DFT results

Within MACE-MPA-0 (machine-learned potential), the rubidium tantalum fluoride RbTaF3 (space group #221) (on the lattice of RbVF3) is found to have a Hill-averaged shear modulus GH of 31.09 GPa, a VRH-averaged elastic modulus E of 76.18 GPa, an elastic stiffness c11 of 98.28 GPa, an elastic stiffness c12 of 20.15 GPa, an elastic stiffness c44 of 26.68 GPa and a Poisson's ratio (Voigt–Reuss–Hill average) of 0.225.
Within MACE-MPA-0 (machine-learned potential), SnSiO4 (space group #4) is found to have an average volume per atom of 15.7 Å3/atom.